Computed values

Mn substituting for Co at the Σ3 (112)[1-10] symmetric tilt grain boundary in fluorite CoSi2 (one solute atom per 1.04 nm²) was studied in RPBE (remark: not checked against measurements), where its min E_seg vs. substitutional solute in bulk CoSi₂ (E_seg < 0: segregation favored) equals -0.61 eV.